First-principles data

* indium solute at the Σ5 (310)[001] coincidence-site-lattice symmetric tilt boundary in bcc molybdenum, substituting on the most open Mo site, one solute atom per 0.78 nm²: r2SCAN meta-GGA (remark: this method missed its lab check) energy change on moving the solute from a substitutional site in bulk Mo to the segregation site -0.61 eV
* W at the coincidence interface of Mo(110) with O-terminated α-quartz SiO2(0001), one solute atom per 1.19 nm², matched at 17:6 surface cells, rotated by 4.7°, SiO2 strained by -0.9% and -4.3%: RPBE (remark: not checked against measurements; an idealized interface, with no sites tried inside the SiO2; the partner has distorted) impurity segregation energy from substitutional solution in bulk molybdenum, energetically most favourable site (negative if bound) -0.01 eV
* magnesium at the coincidence-lattice interface between the (001) faces of Mo and TiN, one solute atom per 0.79 nm², matched at 8:9 surface cells, rotated by 45°, TiN strained by -0.7% and -0.7%: r2SCAN meta-GGA (remark: not checked against measurements; an idealized interface, with no sites tried inside the TiN) impurity segregation energy from substitutional solution in bulk molybdenum, energetically most favourable site (negative if bound) -0.78 eV
* Ru at the Mo(110)/β-Si3N4(0001) coincidence interface, one solute atom per 1.05 nm², matched at 15:2 surface cells, rotated by 19.5°, Si3N4 strained by 3.6% and 1.5%: DFT (PBEsol) (remark: not checked against measurements; an idealized interface, with no sites tried inside the Si3N4) impurity segregation energy from substitutional solution in bulk molybdenum, energetically most favourable site (negative if bound) -1.32 eV
* Mo(110)/bcc-Ta(110) (coincidence interface, interfacial solute: P), substituting on the most compressed Mo site, one solute atom per 0.63 nm², matched at 9:8 surface cells, rotated by 19.5°, Ta strained by 1.1% and 1.1%: r2SCAN meta-GGA (remark: not checked against measurements; an idealized interface, with no sites tried inside the Ta; an atom of the conductor has entered the other material) energy change on moving the solute from a substitutional site in bulk Mo to the segregation site -0.04 eV
* copper at the coincidence-lattice interface between the (110) face of Mo and the (0001) face of Ru, one solute atom per 1.05 nm², matched at 15:16 surface cells, rotated by 24.7°, Ru strained by 3% and 0.9%: r2SCAN meta-GGA (remark: not checked against measurements; an idealized interface, with no sites tried inside the Ru) impurity segregation energy from substitutional solution in bulk molybdenum, energetically most favourable site (negative if bound) -0.63 eV
* W at the coincidence interface of Mo(110) with Ti(0001), most stable interstitial site, one solute atom per 1.05 nm², matched at 15:14 surface cells, rotated by 0.4°, Ti strained by 1.4% and -0.6%: r2SCAN meta-GGA (remark: not checked against measurements; an idealized interface, with no sites tried inside the Ti; the partner has distorted; a lower, rearranged form isn't counted) energy change on moving the solute from a substitutional site in bulk Mo to the segregation site -0.49 eV
* Al at the Mo(110)/Si-terminated 3C-SiC(111) coincidence interface, one solute atom per 0.84 nm², matched at 6:5 surface cells, rotated by 19.5°, SiC strained by 2.3% and 0.2%: DFT (PBEsol) (remark: not checked against measurements; an idealized interface, with no sites tried inside the SiC) impurity segregation energy from substitutional solution in bulk molybdenum, energetically most favourable site (negative if bound) 0.11 eV